Calculated properties

At the VASP (PBEsol with hybrid band edges) level, 20% CuBr-alloyed CuI:Li (N_Li = 10^17.3 cm⁻³, T_growth = 270 °C, anion share = 0.8) shows a log10 of the p-type carrier density in 1/cm³ of 18.68 and a decimal logarithm of the compensation charge density in cm⁻³ of 17.69.